Computed values

Al$_2$O$_3$ on (0001)-oriented Al$_{0.25}$Ga$_{0.75}$N, added S atom (bonded to 1 Al at 2.24 Å and 2 Ga at 2.26 Å; 0.6 Å into the Al0.25Ga0.75N from the interface at the N face (000-1) of Al0.25Ga0.75N) at an N dangling bond (backed by two Ga and one Al) with S in place of the N (charge 0; 0.6 Å into the Al0.25Ga0.75N from the interface at the N face (000-1) of Al0.25Ga0.75N) in a stack by r2SCAN ΔSCF on HSE06 geometries (remark: atoms' shifts narrowly missed their lab check; one small model of the interface; the glass has partly ordered) -> S 2p3/2 BE referenced to the Al$_{0.25}$Ga$_{0.75}$N VBM (calibrated to a single experimental peak) 160.41 eV
zinc blende BeO with Zn on 8.33% of the cation sites, stress-free, one quasi-random Be44Zn4O48 cell by r2SCAN+rVV10 (remark: not checked against measurements) -> unit-cell dimension a 3.856 Å
amorphous In-Ga oxide (In:Ga = 1:1), O atom (bonded to 3 In and 1 Ga; 2.18 Å from the defect) at an O vacancy (charge +2; the missing O was bonded to 3 In and 1 Ga; nearest metals In at 2.0 Å, In at 2.1 Å, Ga at 2.3 Å, In at 2.5 Å and Ga at 3.3 Å) by HSE06 on r2SCAN geometries (remark: such values missed their lab check; a learned potential made the glass) -> ¹⁷O quadrupole coupling C_Q (eQV_zz/h) 3.04 MHz
gas-phase ion-pair formation e⁻ + MnCp(CO)(N2) → MnCp(CO)⁻ + N2⁺ + e⁻ by B2GP-PLYP-D3(BJ)//ωB97X-D3(BJ) (remark: not checked against measurements; a ground state's spin is unsure; spin-contaminated) -> 0 K thermochemical threshold energy 15.52 eV
YAl$_3$N$_4$ [Cm], yttrium-site cerium, chemically ordered alloy by DD-RSH-CAM -> nearest-neighbour Ce–N distance, charge state +1 2.09 Å, distance of the Ce atom from the lattice site, charge +1 0.01 Å, nearest-neighbour Ce–N distance, charge state 0 2.19 Å, distance of the Ce atom from the lattice site, charge 0 0.03 Å
rhombohedral LaAlO3 [R-3c], Mn migration by the interstitial mechanism, path: the lowest for long-range travel, charge +2 by r²SCAN (remark: rough, as the host's stress is far from linear; a rival form or path lies close; the supercell may bias an open shell's anisotropy; not checked against measurements) -> migration energy E$_m$ at ΔV/V$_0$ = -1.5% (hydrostatic) 2.647 eV, migration energy E$_m$ at ΔV/V$_0$ = +1.5% (hydrostatic) 2.529 eV, diffusion barrier at +2% equibiaxial strain in the (001) plane 2.270 eV, E$_m$ under [100] uniaxial stress at +1% strain (most favourable orientation) 2.420 eV
a-Al$_2$O$_3$/a-SiO$_2$ stack, Si atom (bonded to 4 O at 1.56 to 1.77 Å; 2.7 Å from the defect's centre; 1.2 Å into the amorphous SiO2 from the interface) at an O vacancy (charge +2; 2.9 Å into the amorphous SiO2 from the interface) in a stack by r2SCAN ΔSCF on HSE06 geometries (remark: atoms' shifts narrowly missed their lab check; one small model of the interface; the frozen core made Si's shifts 12% too large in test molecules) -> Si 2p CLS vs. the same atom with the defect absent 2.09 eV
a-InGaZnO (In:Ga:Zn = 1:3:6), O atom (bonded to 2 Ga and 1 Zn; 3.93 Å from the defect) at an O vacancy holding one H (charge +1; as H on metal; the missing O was bonded to 1 In, 1 Ga and 2 Zn; nearest metals Zn at 1.9 Å, Zn at 2.0 Å, Ga at 2.4 Å, In at 2.4 Å and Zn at 2.9 Å) by r²SCAN (remark: such values missed their lab check; a learned potential made the glass) -> ¹⁷O quadrupole coupling C_Q (eQV_zz/h) 4.67 MHz, EFG tensor asymmetry 0.82